Ta2WGeC (Cmcm, no. 63) | r²SCAN | net spin moment 0.00 Bohr magnetons per atom